Simulation summary

Calculations on ScCoSi in P-62m with r²SCAN yield a bulk modulus B of 124 GPa.
Calculations on LaPd in Cmcm with r²SCAN yield a volume per atom of 25.6 Å^3/atom.